DFT-r2SCAN predicts that substitutional P on the Ru site in amorphous Ru37Ta37N26 (average over sites) (remark: not checked against measurements; a learned potential made the glass; only 2 sites gave a value; sites were chosen for an easy hop of the host's atom) has an energy barrier for hopping into an adjacent Ru vacancy of 1.39 eV.

DFT-r2SCAN gives In on Ru's site in amorphous Ru50Zr50 (mean over sites) (remark: not checked against measurements; a learned potential made the glass; sites were chosen for an easy hop of the host's atom) an energy barrier for hopping into an adjacent Ru vacancy of 0.83 eV.

DFT-r2SCAN gives substitutional Si on the Ru site in amorphous Ru72B28 (average over sites) (remark: not checked against measurements; a learned potential made the glass; some hops end in hardly any well; other atoms move most in some hops; sites were chosen for an easy hop of the host's atom) an energy barrier for hopping into an adjacent Ru vacancy of 0.85 eV.